{"formula": "Co4Cu", "sg": "R-3m", "xc": "DFT-r2SCAN", "transverse speed of sound in a polycrystal [km/s]": 3.220, "elastic Debye temperature [K]": 482.4}
{"formula": "Mg₂OsRuO₈ (magnesium osmium ruthenium oxide)", "sg": "P2, monoclinic", "xc": "MACE-MPA-0 (machine-learned potential)", "transverse speed of sound in a polycrystal [km/s]": 2.991, "elastic Debye temperature [K]": 444.8}
{"formula": "ZrTiTaGe₂ (zirconium titanium tantalum germanide)", "sg": "Cmmm, orthorhombic", "xc": "PET-OMat-S (machine-learned potential)", "transverse speed of sound in a polycrystal [km/s]": 3.141, "elastic Debye temperature [K]": 400.1}
{"formula": "ordered CdGeAs₀.₇₅P₁.₂₅", "sg": "Cm, monoclinic", "xc": "PET-OMAD-S (machine-learned potential)", "transverse speed of sound in a polycrystal [km/s]": 1.924, "elastic Debye temperature [K]": 224.2}